Task: estimate the r²SCAN molecular dynamics result for the phosphorus recoil atom in InP (indium monophosphide) [F4̄3m] (144-atom simulation box at 0 K, 4 bonded In neighbours, knock-on along [-0.2 -1 -0.57] at 29° to the direction towards one of them, In atom 2.2 Å forward along the recoil axis and 1.2 Å off it) (remark: not checked against measurements; from the kinematics of one head-on collision with a free atom).
Answer: threshold Xe ion energy for any lasting displacement damage 22.2 eV and electron beam energy threshold for any lasting displacement damage 166 keV